DFT results

Formula  Space group  Case  Method  Work function [eV]
Ti2CrRh(111) slab  Fm-3m, #225  -  DFT (r2SCAN)  3.54
Fe8Co(321) slab  I4/mmm, #139  -  DFT (r2SCAN)  4.05
TiRe2(110) slab  I4/mmm, #139  -  DFT (r2SCAN)  4.64
FeCo4Al(11-20) slab  P3m1, #156  -  DFT (r2SCAN)  4.87
Ti4BN2  Cmcm  (130) surface  DFT (r2SCAN)  3.78
Zr3Ir(110) slab  I-42m, #121  -  DFT (r2SCAN)  3.53
B31 rhodium monogermanide(111) slab  -  -  DFT (r2SCAN)  4.44
Sc3Au4Zn2  I4/mmm  (110) surface  DFT (r2SCAN)  4.14
triniobium germanide (Nb3Ge)  P4_2/n, #86  (110) face  DFT (r2SCAN)  3.69
FeNi5(101) slab  C2/m, #12  -  DFT (r2SCAN)  4.93
Tb2Rh3Ga5(130) slab  Ibam, #72  -  DFT (r2SCAN)  3.91
Mn2AlC(10-10) slab  P6_3/mmc, #194  -  DFT (r2SCAN)  4.44
Ta2Be(211) slab  I4/mcm, #140  -  DFT (r2SCAN)  4.53
DyV2Ga4(321) slab  I4/mmm, #139  -  DFT (r2SCAN)  3.90
YTh2B6C3(11-21) slab  P6/mmm, #191  -  DFT (r2SCAN)  3.21
Zr5Sn3(10-10) slab  P6_3/mcm, #193  -  DFT (r2SCAN)  4.31
Sc2GaAs(111) slab  Cmcm, #63  -  DFT (r2SCAN)  4.01
Fe13Co2(312) slab  C2/m, #12  -  DFT (r2SCAN)  4.89
Ni3Sn4(510) slab  C2/m, #12  ISPIN = 1  DFT-PBEsol  4.46
Mn2Co3Si(10-10) slab  P6_3/mmc, #194  -  DFT (r2SCAN)  4.59
Y3Ag(111) slab  Pnma, #62  -  DFT (r2SCAN)  3.04
TiTe3  P21/m  (10-2) surface  r²SCAN+rVV10  4.60
TiHg(100) slab  P4/mmm, #123  -  DFT (r2SCAN)  4.13
Hf3Fe2Si3(010) slab  Cmcm, #63  -  DFT (r2SCAN)  3.77
BaScO3(110) slab  Pm-3m, #221  -  DFT (r2SCAN)  5.69
Sr5FeMo4O15  C2/m  (001) surface  DFT (r2SCAN)  3.34
V2Cu3Sb4(11-20) slab  P6_3/mmc, #194  -  DFT (r2SCAN)  4.56
SrLaAu3(101) slab  Cmcm, #63  -  DFT (r2SCAN)  2.95
ScMn2B2(110) slab  I4/mmm, #139  -  DFT (r2SCAN)  3.83
CaB2C6(0001) slab  P6/mmm, #191  -  DFT (r2SCAN)  2.51
germanium ditelluride (GeTe2)  P-3m1, #164  (11-20) face  r²SCAN+rVV10  5.13
V8MoCr2(101) slab  C2/m, #12  -  DFT (r2SCAN)  3.70